Relaxed structures from a DFT study of the reaction B-C + CH3OH → B-OCH3 + H-C of one molecule with one B-C bond in amorphous SiBCN with 8% H (modelled as Si28B24N54C8H10)

They can include metastable forms, forms that only their symmetry keeps from distorting, and reference structures, such as a clean host or a free molecule. Many lattices were held, and may come from another functional. Learned potentials proposed many of the starting structures, and made any amorphous part.

A cell of the film after the reaction (24 B, 9 C, 14 H, 54 N, 1 O and 28 Si atoms), relaxed in r2SCAN+rVV10:
130
Lattice="10.8707 -0.2289 -0.0519 -0.2231 10.5665 0.1916 -0.0563 0.1841 11.2328" pbc="T T T"
H 7.138 0.089 0.138
N 10.834 -0.025 0.35
Si 5.021 7.08 0.381
N 2.245 1.025 0.626
N 3.295 4.31 0.595
H 2.533 3.658 0.726
Si 8.474 2.094 0.757
N 9.183 3.645 0.813
B 0.861 1.197 0.973
N 6.699 7.323 0.958
N 8.715 8.868 1.038
B 9.372 10.193 1.163
Si 5.675 2.97 1.503
N 6.963 1.919 1.636
N 3.881 6.839 1.562
N 9.001 0.716 1.68
N 4.175 10.129 1.675
Si 3.274 0.833 1.969
N 0.604 2.117 2.027
Si 3.956 5.145 1.979
B 9.278 4.225 2.144
Si 7.103 5.939 2.188
Si 7.589 8.424 2.313
C 5.793 4.6 2.424
N 4.324 2.181 2.487
N 8.695 5.451 2.523
Si 7.623 0.793 2.717
N 6.749 9.775 2.879
B 0.453 3.177 2.988
B 0.657 1.111 3.133
Si 3.241 7.199 3.098
H 0.949 7.627 3.062
Si 5.049 9.652 3.096
N 9.979 3.461 3.15
N 2.851 5.464 3.288
C 2.073 0.544 3.431
N 1.815 8.084 3.35
C 7.394 7.173 3.6
N 4.575 8.152 3.748
N 10.518 0.865 4.086
B 8.53 6.051 4.078
N 5.141 0.2 4.175
N 7.897 1.689 4.166
Si 4.698 1.817 4.185
Si 9.5 2.264 4.262
C 1.435 3.31 4.253
B 2.569 4.436 4.317
B 2.229 1.939 4.388
Si 6.237 4.46 4.391
Si 1.597 9.403 4.408
Si 5.872 7.391 4.591
N 5.283 5.825 4.842
N 9.762 6.575 4.836
N 7.834 4.94 4.947
H 10.453 5.827 4.929
N -0.036 9.428 5.025
B 0.118 0.255 5.245
C 5.766 2.836 5.25
N 3.329 1.78 5.332
H 5.009 10.287 5.266
B 7.09 1.95 5.368
N 3.394 4.444 5.458
B 0.546 3.622 5.635
B 4.097 5.712 5.596
N 10.084 2.845 5.771
N 2.6 9.307 5.815
Si 10.191 7.886 5.868
N 6.103 8.033 6.23
Si 2.844 0.349 6.256
B 7.927 5.079 6.417
C 0.966 0.769 6.503
N 7.753 1.381 6.542
Si 4.289 3.391 6.453
H 0.998 1.865 6.554
O 1.063 4.41 6.628
B 7.501 7.653 6.577
C 3.7 6.697 6.705
N 8.677 8.514 6.695
N 0.685 7.643 6.941
Si 2.41 7.969 6.943
B 5.039 7.447 7.029
Si 9.071 2.471 7.071
N 7.645 6.326 7.177
N 8.085 3.889 7.284
N 5.208 4.621 7.404
H 10.285 5.033 7.539
H 0.472 6.856 7.548
N 3.914 0.159 7.594
B 7.192 1.072 7.837
C 0.34 4.724 7.818
N 3.535 2.73 7.912
B 4.276 5.674 8.034
Si 6.584 3.909 8.126
Si 0.323 0.531 8.236
Si 8.554 9.17 8.322
N 9.924 1.591 8.44
H 0.104 3.824 8.39
H 1.003 5.332 8.442
Si 4.542 1.47 8.52
N 5.181 7.08 8.5
N 7.965 0.078 8.578
C 6.262 2.093 8.599
N 2.943 8.531 8.575
B 2.734 9.985 8.69
Si 6.952 6.595 8.768
B 2.958 3.627 8.902
N 10.126 9.459 8.871
H -0.127 8.888 9.044
N 1.823 0.187 9.128
N 3.397 4.999 9.178
B 4.167 8.058 9.204
B 8.748 1.154 9.258
N 6.947 5.03 9.475
N 7.74 8.008 9.456
N 2.068 2.912 9.78
N 4.189 0.856 10.124
B 6.705 2.371 10.082
Si 2.513 1.299 10.226
N 8.071 1.926 10.337
H 1.558 3.454 10.469
B 5.993 4.721 10.505
N 4.481 8.513 10.543
B 3.738 5.067 10.588
N 5.036 5.733 10.919
N 5.903 3.345 10.959
Si 7.434 8.673 11.047
N 6.373 10.04 11.172
Si 4.674 10.131 11.235
H 0.136 10.251 11.246
H 8.834 4.423 11.268

A cell of the film with the gas or its products, at a minimum along the reaction's path (24 B, 9 C, 14 H, 54 N, 1 O and 28 Si atoms), relaxed in r2SCAN+rVV10:
130
Lattice="10.8446 0.0363 -0.2325 0.0377 11.1321 0.0623 -0.2344 0.0622 10.9848" pbc="T T T"
N 6.241 0.496 0.008
H 8.749 1.036 0.149
N 4.531 4.128 0.083
N 7.981 6.876 0.109
B 2.137 7.264 0.212
N 4.064 1.317 0.322
Si 3.353 2.868 0.365
N 8.377 1.909 0.518
C 7.283 4.099 0.492
N 3.563 7.696 0.458
H 0.133 7.784 0.619
B 5.784 4.572 0.841
N 1.087 8.069 0.836
H 9.98 3.34 0.954
O 9.856 4.305 1.103
C 1.453 11.096 1.085
B 6.18 9.053 1.246
Si 5.225 0.407 1.386
Si 7.254 6.723 1.639
H 1.027 4.537 1.665
N 5.735 5.75 1.711
N 5.03 9.838 1.698
B 8.291 4.343 1.857
H 10.791 5.944 1.888
Si 1.172 9.463 1.886
N 2.685 2.618 2.013
Si 3.898 8.525 2.031
Si 7.745 1.72 2.144
C 0.084 4.827 2.126
N 6.928 8.319 2.234
Si 1.859 1.123 2.342
N 8.589 0.309 2.515
N 8.253 5.696 2.516
N 6.072 1.232 2.591
N 2.596 9.25 2.816
N 10.785 9.708 2.828
H 8.06 10.626 2.796
N 8.35 3.187 2.877
H 2.68 5.296 2.926
Si 10.118 0.14 3.187
H 0.025 4.464 3.16
Si 4.881 5.766 3.201
N 0.408 1.447 3.289
N 3.491 4.806 3.295
N 4.382 7.401 3.307
Si 3.267 3.151 3.577
B 6.663 8.357 3.67
Si 7.649 5.783 4.095
B 2.716 9.935 4.121
Si 5.313 0.943 4.152
C 3.453 0.201 4.26
B 0.624 2.33 4.428
N 6.03 5.123 4.388
N 4.681 2.591 4.464
N 7.346 7.414 4.48
N 5.649 9.072 4.475
Si 8.727 3.339 4.568
B 4.588 8.116 4.575
N 2.006 2.699 4.717
Si 0.002 9.269 4.787
H 10.375 7.014 4.917
N 8.884 5.036 4.98
C 9.947 10.894 5.006
N 10.369 2.732 5.197
N 10.035 7.937 5.168
N 6.636 11.159 5.243
N 7.271 2.839 5.323
Si 5.761 3.685 5.305
C 1.756 9.135 5.265
H 6.917 7.42 5.405
B 6.034 9.877 5.592
Si 2.704 1.365 5.707
H 2.595 4.095 5.667
N 3.898 7.916 5.806
Si 8.342 10.873 5.798
B 2.45 7.893 5.979
H 7.346 2.189 6.091
N 2.86 4.92 6.21
B 9.029 7.983 6.169
N 1.336 0.414 6.263
Si 10.496 1.011 6.295
B 8.896 5.352 6.378
B 1.972 10.209 6.358
N 8.411 9.263 6.548
N 8.781 0.94 6.929
N 5.055 3.842 6.935
B 1.804 5.605 6.92
N 8.693 6.699 6.885
Si 10.643 3.584 6.955
N 5.845 9.418 7.008
N 9.068 4.151 7.211
B 3.861 4.668 7.211
N 2.068 7.033 7.158
Si 4.292 8.808 7.251
N 3.079 10.034 7.263
H 5.646 0.639 7.51
C 3.347 1.837 7.486
B 4.855 2.478 7.452
N 5.994 1.592 7.614
N 0.856 4.809 7.742
N 0.235 2.103 7.89
Si 7.376 9.324 7.865
Si 7.642 1.317 8.191
B 8.129 6.671 8.204
B 3.132 6.807 8.182
Si 3.248 0.153 8.3
B 8.3 4.069 8.426
N 3.981 7.885 8.649
Si 1.76 2.082 8.662
C 3.443 5.3 8.657
N 7.664 7.919 8.822
N 7.901 5.387 8.871
N 7.467 10.755 8.875
N 7.947 2.817 9.145
Si 1.805 4.851 9.297
N 4.605 11.004 9.331
N 1.89 0.466 9.362
B 4.368 5.105 9.914
Si 6.144 10.465 9.915
N 1.934 3.225 9.999
N 5.427 6.089 10.024
Si 4.652 7.653 10.223
B 7.275 7.959 10.209
B 4.714 0.806 10.342
Si 7.058 5.575 10.311
N 1.389 6.146 10.425
H 0.37 6.164 10.515
B 7.642 2.941 10.609
B 1.607 0.223 10.67
C 6.078 8.82 10.68

A cell of the film with the gas or its products, at a minimum along the reaction's path (24 B, 9 C, 14 H, 54 N, 1 O and 28 Si atoms), relaxed in r2SCAN+rVV10:
130
Lattice="10.8446 0.0363 -0.2325 0.0377 11.1321 0.0623 -0.2344 0.0622 10.9848" pbc="T T T"
N 6.298 0.535 -0.007
N 4.351 4.247 0.126
N 7.922 6.809 0.1
H 8.924 1.248 0.214
C 6.985 4.03 0.222
B 2.128 7.291 0.238
N 4.142 1.396 0.317
Si 3.309 2.884 0.396
N 8.386 2.06 0.51
N 3.551 7.769 0.469
B 5.634 4.598 0.805
H 0.137 7.675 0.821
N 1.08 8.055 0.897
H 7.674 4.234 1.037
H 0.994 4.397 0.988
H 0.046 2.89 1.207
C 1.568 11.093 1.16
O 9.932 4.747 1.343
B 6.196 9.074 1.269
Si 5.315 0.489 1.387
C 0.243 3.895 1.593
Si 7.269 6.693 1.661
N 5.074 9.908 1.722
N 5.775 5.698 1.753
Si 1.187 9.462 1.915
Si 3.923 8.58 2.042
N 2.762 2.575 2.07
Si 7.875 1.878 2.159
N 6.915 8.296 2.249
B 8.962 4.577 2.286
N 8.685 0.44 2.508
Si 2.026 1.049 2.492
N 6.168 1.337 2.594
H 0.62 3.821 2.615
N 8.287 5.805 2.657
H 8.128 10.753 2.664
N 10.784 9.711 2.838
H 2.693 5.284 2.884
N 2.613 9.248 2.859
N 8.617 3.278 2.973
Si 10.178 0.163 3.214
Si 4.887 5.78 3.226
N 3.498 4.827 3.309
N 4.401 7.418 3.299
N 0.528 1.39 3.39
Si 3.3 3.176 3.606
B 6.646 8.377 3.687
Si 5.367 0.993 4.133
B 2.721 9.946 4.141
C 3.417 0.259 4.202
Si 7.623 5.843 4.217
B 0.677 2.328 4.476
N 4.713 2.614 4.497
N 6.02 5.165 4.454
N 5.617 9.116 4.46
N 7.317 7.476 4.561
B 4.577 8.138 4.569
Si 8.79 3.373 4.691
N 2.044 2.749 4.763
Si 0.008 9.277 4.796
H 10.388 7.023 4.931
N 8.894 5.079 5.049
C 9.966 10.897 5.022
N 10.05 7.947 5.182
N 6.65 11.175 5.229
N 10.413 2.741 5.258
N 7.289 2.875 5.343
C 1.761 9.168 5.283
Si 5.77 3.713 5.353
H 6.869 7.527 5.475
B 6.026 9.906 5.581
Si 2.717 1.399 5.735
H 2.602 4.131 5.669
N 3.892 7.931 5.802
Si 8.361 10.871 5.796
H 7.305 2.127 6.021
B 2.443 7.919 5.982
N 2.868 4.951 6.222
B 9.063 8.005 6.199
N 1.346 0.446 6.284
Si 10.501 1.024 6.313
B 8.945 5.391 6.438
B 1.981 10.246 6.37
N 8.433 9.277 6.572
N 8.775 0.953 6.91
B 1.808 5.628 6.931
N 8.743 6.735 6.931
Si 10.668 3.58 7.002
N 5.05 3.859 6.973
N 5.857 9.423 6.99
N 9.104 4.176 7.249
B 3.854 4.695 7.232
N 2.047 7.065 7.155
Si 4.294 8.834 7.239
N 3.109 10.082 7.249
H 5.62 0.633 7.47
C 3.343 1.854 7.519
B 4.845 2.487 7.467
N 5.977 1.582 7.575
N 0.86 4.824 7.75
N 0.224 2.092 7.942
Si 7.377 9.331 7.87
Si 7.627 1.313 8.153
B 8.102 6.684 8.207
B 3.099 6.853 8.187
Si 3.263 0.17 8.329
B 8.258 4.068 8.403
N 3.95 7.942 8.647
Si 1.75 2.076 8.702
C 3.402 5.344 8.655
N 7.794 5.389 8.807
N 7.632 7.923 8.838
N 7.471 10.763 8.86
N 7.915 2.797 9.081
Si 1.783 4.87 9.308
N 1.916 0.469 9.411
N 4.627 11.018 9.35
B 4.255 5.184 9.941
Si 6.172 10.484 9.926
N 1.914 3.237 10.008
N 5.317 6.166 10.055
Si 6.916 5.599 10.218
Si 4.615 7.741 10.228
B 7.257 7.946 10.23
B 4.758 0.845 10.338
N 1.382 6.184 10.427
B 7.541 2.918 10.513
H 0.364 6.21 10.532
B 1.663 0.227 10.732
C 6.091 8.847 10.703

A cell of the film after the reaction (24 B, 9 C, 14 H, 54 N, 1 O and 28 Si atoms), relaxed in r2SCAN+rVV10:
130
Lattice="10.8446 0.0363 -0.2325 0.0377 11.1321 0.0623 -0.2344 0.0622 10.9848" pbc="T T T"
N 6.221 0.541 -0.029
N 4.361 4.225 0.046
N 7.925 6.789 0.051
B 2.127 7.378 0.121
H 8.868 1.201 0.22
C 7.004 4.031 0.189
N 4.048 1.38 0.308
Si 3.268 2.905 0.289
N 3.549 7.779 0.409
N 8.343 2.024 0.507
H 0.142 7.991 0.452
N 1.097 8.223 0.719
B 5.637 4.575 0.757
C 1.137 0.076 0.871
H 7.702 4.247 0.999
B 6.194 9.039 1.227
Si 5.241 0.464 1.375
H 10.415 6.367 1.397
H 1.068 5.367 1.541
Si 7.271 6.637 1.613
N 5.755 5.681 1.701
N 5.082 9.875 1.686
Si 1.148 9.575 1.833
N 2.517 2.692 1.911
Si 1.409 1.407 1.992
Si 3.887 8.604 1.988
Si 7.757 1.819 2.141
O 10.317 4.402 2.076
C 0.185 5.589 2.138
N 6.912 8.242 2.2
N 8.547 0.357 2.469
B 9.011 4.447 2.454
N 6.077 1.311 2.58
N 8.306 5.729 2.588
N 2.608 9.434 2.712
H 7.974 10.698 2.716
H 2.665 5.242 2.767
N 10.757 9.738 2.778
N 8.429 3.193 3.005
H 0.473 5.997 3.118
Si 10.051 0.145 3.166
N 0.277 1.505 3.248
N 3.463 4.783 3.201
Si 4.831 5.779 3.157
N 4.319 7.424 3.242
Si 3.204 3.131 3.51
B 6.673 8.34 3.638
Si 5.301 0.959 4.144
Si 7.588 5.798 4.145
B 2.764 10.038 4.09
C 3.59 0.167 4.394
B 0.578 2.358 4.405
N 4.632 2.622 4.414
N 5.966 5.168 4.386
N 5.655 9.076 4.406
N 7.347 7.434 4.5
B 4.574 8.142 4.51
N 1.971 2.677 4.662
Si 8.685 3.302 4.711
Si 0.015 9.289 4.737
H 10.415 7.038 4.921
N 8.823 5.023 5.01
C 9.947 10.896 4.977
N 10.055 7.96 5.143
N 10.362 2.741 5.216
C 1.769 9.171 5.185
N 6.671 11.154 5.192
Si 5.684 3.715 5.276
N 7.182 2.854 5.363
H 6.899 7.488 5.414
B 6.026 9.891 5.527
H 2.564 4.097 5.607
Si 2.725 1.352 5.659
N 3.896 7.938 5.746
Si 8.346 10.864 5.765
B 2.446 7.926 5.899
H 7.116 2.133 6.067
N 2.83 4.928 6.141
N 1.331 0.429 6.215
B 9.059 8.003 6.156
Si 10.498 1.015 6.267
B 1.967 10.225 6.305
B 8.908 5.373 6.387
N 8.42 9.267 6.539
B 1.782 5.633 6.845
N 8.775 0.94 6.883
Si 10.642 3.586 6.936
N 5.005 3.849 6.912
N 8.738 6.723 6.88
N 5.835 9.43 6.949
N 2.046 7.062 7.072
N 9.075 4.158 7.203
B 3.813 4.677 7.165
Si 4.274 8.833 7.189
N 3.044 10.037 7.241
H 5.604 0.625 7.443
B 4.822 2.477 7.419
C 3.324 1.848 7.463
N 5.958 1.575 7.557
N 0.826 4.846 7.675
Si 7.351 9.326 7.83
N 0.221 2.106 7.868
Si 7.619 1.3 8.125
B 3.094 6.847 8.113
B 8.096 6.673 8.155
Si 3.231 0.159 8.264
B 8.245 4.051 8.366
Si 1.753 2.11 8.598
C 3.385 5.337 8.585
N 3.947 7.923 8.59
N 7.787 5.377 8.759
N 7.626 7.911 8.792
N 7.438 10.758 8.834
N 7.915 2.782 9.059
Si 1.751 4.907 9.231
N 1.855 0.482 9.295
N 4.567 11.009 9.329
N 1.873 3.264 9.927
B 4.251 5.174 9.866
Si 6.13 10.491 9.897
N 5.31 6.157 9.991
Si 6.904 5.587 10.164
Si 4.612 7.734 10.172
B 7.252 7.935 10.183
B 4.681 0.834 10.326
N 1.364 6.27 10.308
H 0.344 6.337 10.36
B 1.433 0.255 10.546
B 7.541 2.898 10.495
C 6.087 8.837 10.657

A cell of the film with the gas or its products, at a minimum along the reaction's path (24 B, 9 C, 14 H, 54 N, 1 O and 28 Si atoms), relaxed in r2SCAN+rVV10:
130
Lattice="11.104 -0.0794 -0.009 -0.0814 11.1302 0.3757 -0.0096 0.3697 10.8631" pbc="T T T"
N 5.588 5.509 0.218
Si 5.961 3.859 0.26
C 2.509 7.558 0.412
N 3.868 10.164 0.439
N 9.114 8.95 0.482
N 10.795 3.351 0.698
N 2.29 4.807 0.728
B 8.153 7.822 0.667
N 10.971 10.322 1.106
H 5.44 5.864 1.17
B 2.224 6.17 1.206
Si 5.763 8.364 1.187
B 9.493 10.157 1.23
C 2.151 1.747 1.326
Si 3.929 2.281 1.322
B 4.848 10.838 1.34
Si 1.331 3.435 1.372
Si 2.95 9.029 1.528
N 8.971 0.03 1.711
N 7.173 7.521 1.742
N 4.648 0.834 1.775
Si 10.706 6.471 1.758
C 6.028 10.033 1.834
N 6.166 3.405 1.868
B 9.97 3.648 1.883
N 9.577 5.026 2.142
N 1.282 6.379 2.33
B 0.49 9.958 2.32
C 4.332 8.207 2.401
N 1.938 10.036 2.557
N 3.922 3.403 2.684
B 5.095 4.236 2.661
Si 2.1 0.559 2.778
N 9.92 7.515 2.77
Si 7.385 10.718 2.832
B 6.998 2.825 2.908
N 9.926 2.631 3.042
B 5.021 9.458 2.996
N 5.274 5.491 3.138
Si 10.043 0.122 3.218
N 1.165 3.419 3.2
B 8.483 5.087 3.191
B 0.199 2.331 3.271
B 9.575 8.801 3.317
N 0.493 0.978 3.411
N 10.663 9.688 3.437
Si 4.931 0.712 3.505
C 6.782 1.246 3.506
Si 7.319 7.508 3.53
N 7.839 3.835 3.569
B 1.514 6.583 3.738
Si 4.47 6.844 3.657
C 8.123 9.126 3.832
Si 2.794 2.979 3.883
B 9.852 6.626 3.914
N 3.219 1.25 3.995
N 8.438 6.225 4.135
N 4.797 10.126 4.261
Si 9.133 3.102 4.525
N 2.853 6.585 4.454
N 5.863 7.609 4.503
N 8.964 0.144 4.563
C 0.169 6.381 4.577
B 7.825 1.103 4.679
H 6.006 4.089 4.937
Si 0.667 4.572 5.071
B 8.178 9.946 5.176
N 2.365 3.916 5.262
Si 5.574 9.045 5.422
N 8.146 2.177 5.605
N 10.291 3.786 5.609
N 5.983 3.604 5.842
Si 2.904 5.459 5.792
N 6.889 10.033 5.929
H 8.618 8.112 6.018
H 0.771 9.185 6.109
O 9.095 8.933 6.234
B 7.353 3.197 6.253
Si 0.189 6.922 6.389
N 4.378 5.413 6.608
H 8.956 6.478 6.607
N 1.258 5.54 6.705
B 5.111 4.115 6.823
N 4.812 8.338 6.791
N 0.805 8.508 6.873
H 6.896 10.359 6.89
N 9.815 6.199 7.083
Si 9.715 4.454 7.164
N 8.032 4.013 7.302
H 4.168 8.925 7.328
Si 4.924 6.773 7.549
C 8.929 9.182 7.655
H 4.631 1.049 7.784
H 9.242 10.212 7.821
B 1.1 4.843 8.034
H 7.891 9.019 7.953
N 5.384 3.569 8.164
H 9.586 8.495 8.172
N 10.939 4.111 8.399
N 6.367 6.242 8.397
Si 6.83 4.514 8.479
Si 1.251 8.954 8.514
N 4.323 1.276 8.731
N 2.32 5.095 8.754
B 2.488 6.52 8.801
N 3.765 7.079 8.784
N 2.871 9.665 8.939
B 4.705 2.636 9.104
N 1.29 7.322 9.091
H 8.612 7.412 9.596
N 0.02 9.699 9.591
N 10.417 1.5 9.652
H 9.414 1.425 9.832
Si 3.219 11.131 9.816
N 1.831 0.693 9.863
Si 11.044 3.122 9.87
Si 3.766 8.386 9.905
N 1.633 3.088 10.043
Si 6.359 6.942 10.016
N 7.306 4.015 10.051
Si 2.842 4.31 10.154
N 5.457 8.426 10.338
H 8.122 4.496 10.442
N 8.003 7.296 10.401
Si 0.19 11.262 10.357
C 4.401 3.338 10.515
B 1.16 7.596 10.506
B 10.356 8.822 10.64
B 1.921 1.85 10.72
N 10.914 7.555 11.061

A cell of the film with the gas or its products, at a minimum along the reaction's path (24 B, 9 C, 14 H, 54 N, 1 O and 28 Si atoms), relaxed in r2SCAN+rVV10:
130
Lattice="11.104 -0.0794 -0.009 -0.0814 11.1302 0.3757 -0.0096 0.3697 10.8631" pbc="T T T"
Si 6.03 3.791 0.213
N 5.693 5.444 0.191
C 2.576 7.491 0.374
N 3.939 10.104 0.403
N 9.189 8.882 0.48
N 10.869 3.261 0.647
B 8.215 7.765 0.64
N 2.357 4.734 0.682
H 5.555 5.788 1.149
N -0.072 10.371 1.057
B 2.295 6.097 1.161
Si 5.83 8.288 1.167
B 9.561 10.097 1.19
C 2.227 1.679 1.275
Si 4.003 2.211 1.286
Si 1.403 3.361 1.325
B 4.91 10.765 1.315
Si 3.021 8.963 1.491
Si 10.785 6.403 1.705
N 7.243 7.447 1.721
N 4.71 0.755 1.759
N 6.213 3.317 1.819
B 10.047 3.576 1.822
C 6.099 9.962 1.815
N 8.952 11.11 2.047
N 9.658 4.955 2.072
B 0.56 9.914 2.248
N 1.359 6.305 2.287
C 4.4 8.157 2.391
N 2.006 9.979 2.505
B 5.15 4.16 2.619
Si 2.166 0.497 2.732
N 3.985 3.324 2.657
N 10.012 7.438 2.729
Si 7.447 10.69 2.777
B 7.06 2.77 2.859
N 9.999 2.572 3.003
B 5.117 9.391 2.997
N 1.242 3.349 3.144
B 8.564 5.02 3.109
N 5.335 5.419 3.084
Si 10.116 0.071 3.154
B 0.273 2.275 3.233
B 9.678 8.724 3.262
N 0.56 0.92 3.377
N 10.737 9.639 3.371
Si 4.992 0.643 3.49
C 6.843 1.191 3.48
N 7.908 3.774 3.492
Si 7.414 7.406 3.506
Si 4.541 6.771 3.618
B 1.589 6.52 3.693
C 8.245 9.008 3.804
Si 2.849 2.913 3.851
B 9.931 6.555 3.876
N 3.279 1.175 3.968
N 8.525 6.128 4.072
N 4.949 10.059 4.288
N 2.929 6.518 4.416
Si 9.212 3.086 4.471
C 0.248 6.332 4.536
N 5.952 7.508 4.465
B 7.917 1.1 4.618
H 6.066 4.038 4.891
N 8.921 11.212 4.871
B 8.181 9.938 4.998
Si 0.73 4.545 5.067
N 2.417 3.857 5.229
Si 5.7 8.911 5.414
N 8.235 2.149 5.55
N 10.344 3.774 5.572
N 6.05 3.543 5.791
Si 2.969 5.398 5.757
H 0.873 9.157 6.047
N 7.13 9.761 5.973
B 7.426 3.163 6.203
Si 0.24 6.895 6.347
N 4.442 5.342 6.575
H 6.925 10.531 6.611
N 1.312 5.499 6.667
B 5.176 4.045 6.78
H 9.012 6.666 6.78
N 4.883 8.255 6.763
N 0.82 8.488 6.817
N 9.88 6.203 7.049
Si 9.755 4.463 7.119
N 8.089 3.974 7.258
H 4.222 8.847 7.271
Si 4.989 6.695 7.529
H 4.655 0.995 7.737
H 8.074 9.482 7.667
H 7.655 0.578 8.036
B 1.148 4.8 7.996
N 5.451 3.493 8.116
N 10.983 4.079 8.353
Si 6.888 4.45 8.444
N 6.425 6.169 8.374
Si 1.275 8.901 8.467
O 8.269 9.736 8.588
N 4.364 1.217 8.691
N 2.372 5.036 8.714
B 2.545 6.461 8.762
N 3.827 7.008 8.753
H 6.317 10.469 8.785
N 2.921 9.599 8.9
C 7.363 10.765 8.949
N 1.353 7.272 9.043
B 4.763 2.571 9.062
H 9.468 1.359 9.487
N 10.483 1.443 9.542
H 8.573 7.587 9.516
N 0.045 9.63 9.531
N 1.88 0.611 9.827
Si -0.002 3.136 9.813
Si 3.27 11.062 9.78
Si 3.821 8.319 9.868
N 1.694 3.011 9.984
N 7.374 3.929 10.006
Si 6.433 6.891 9.982
H 7.471 10.945 10.024
Si 2.899 4.237 10.105
N 8.069 7.279 10.348
N 5.503 8.353 10.324
Si 0.225 11.198 10.279
H 8.19 4.415 10.392
C 4.468 3.274 10.473
B 1.223 7.541 10.461
B 10.396 8.751 10.578
B 1.979 1.775 10.671
N 10.982 7.496 11.016

A cell of the film with the gas or its products, at a minimum along the reaction's path (24 B, 9 C, 14 H, 54 N, 1 O and 28 Si atoms), relaxed in r2SCAN+rVV10:
130
Lattice="11.104 -0.0794 -0.009 -0.0814 11.1302 0.3757 -0.0096 0.3697 10.8631" pbc="T T T"
Si 5.95 3.862 0.232
N 5.563 5.509 0.186
C 2.528 7.55 0.396
N 3.901 10.154 0.435
N 9.116 8.925 0.483
B 8.159 7.791 0.645
N 10.826 3.324 0.674
N 2.304 4.791 0.707
H 5.409 5.869 1.133
N 10.965 10.3 1.123
B 2.248 6.155 1.183
Si 5.767 8.365 1.175
B 9.488 10.124 1.249
C 2.169 1.748 1.319
Si 3.95 2.283 1.317
B 4.878 10.827 1.346
Si 1.35 3.428 1.372
Si 2.967 9.025 1.52
Si 10.738 6.43 1.721
N 7.159 7.479 1.698
N 4.656 0.825 1.772
N 6.15 3.419 1.842
B 9.995 3.619 1.847
C 6.059 10.02 1.856
N 9.605 4.998 2.087
N 8.891 11.098 2.146
N 1.311 6.353 2.31
B 0.501 9.942 2.332
C 4.341 8.214 2.412
N 1.951 10.033 2.549
N 3.931 3.415 2.684
B 5.103 4.257 2.655
N 9.963 7.472 2.732
Si 2.105 0.555 2.768
B 6.992 2.83 2.866
Si 7.399 10.666 2.925
N 9.941 2.622 3.017
B 5.06 9.449 3.006
B 8.512 5.057 3.124
N 5.304 5.511 3.148
N 1.177 3.393 3.193
Si 10.047 0.07 3.252
B 0.205 2.308 3.26
B 9.621 8.735 3.294
N 0.491 0.952 3.418
Si 4.938 0.721 3.499
C 6.754 1.274 3.48
N 7.855 3.819 3.503
Si 7.308 7.4 3.474
N 10.683 9.644 3.47
B 1.53 6.571 3.718
Si 4.485 6.862 3.677
C 8.144 8.993 3.782
Si 2.804 2.974 3.879
B 9.868 6.588 3.883
N 3.228 1.243 3.986
N 8.46 6.169 4.079
N 4.902 10.14 4.284
N 2.864 6.585 4.447
N 8.907 0.202 4.547
Si 9.146 3.112 4.492
N 5.903 7.626 4.508
B 7.771 1.183 4.632
C 0.186 6.366 4.554
H 6.01 4.153 4.922
H 8.241 8.955 4.872
Si 0.675 4.568 5.067
N 2.373 3.915 5.255
Si 5.691 9.091 5.44
N 8.129 2.22 5.571
N 10.293 3.787 5.591
N 5.989 3.65 5.818
Si 2.905 5.462 5.786
B 8.366 10.419 5.976
H 0.701 9.216 6.111
B 7.351 3.239 6.232
N 6.915 10.154 6.183
Si 0.193 6.926 6.367
N 4.381 5.43 6.595
N 1.26 5.543 6.692
H 8.964 6.626 6.699
B 5.111 4.133 6.807
N 4.906 8.366 6.795
N 0.783 8.517 6.851
O 9.246 9.909 6.884
Si 9.711 4.478 7.141
N 9.828 6.216 7.055
H 6.743 10.067 7.187
N 8.035 4.026 7.29
H 4.26 8.958 7.325
Si 4.947 6.786 7.53
H 7.932 8.394 7.496
H 4.621 1.035 7.769
C 8.732 9.033 7.885
B 1.103 4.849 8.022
N 5.384 3.564 8.14
H 9.553 8.402 8.21
N 10.94 4.114 8.38
N 6.372 6.234 8.386
Si 6.83 4.512 8.465
Si 1.239 8.959 8.494
N 4.319 1.269 8.717
N 2.326 5.099 8.741
N 3.774 7.094 8.745
H 8.353 9.605 8.741
B 2.501 6.525 8.776
N 2.87 9.668 8.93
B 4.706 2.628 9.084
N 1.305 7.328 9.069
N 10.434 1.485 9.636
H 8.639 7.346 9.586
N 0.015 9.692 9.586
H 9.419 1.411 9.715
Si 11.064 3.106 9.841
Si 3.226 11.124 9.817
N 1.837 0.661 9.894
Si 3.773 8.388 9.882
N 1.655 3.06 10.001
N 7.302 4.013 10.037
Si 6.363 6.939 10.001
Si 2.847 4.294 10.13
N 5.466 8.428 10.323
H 8.119 4.492 10.428
N 8.015 7.262 10.384
Si 0.188 11.244 10.364
C 4.407 3.327 10.495
B 1.178 7.594 10.484
B 10.36 8.806 10.628
B 1.933 1.84 10.715
N 10.931 7.539 11.037
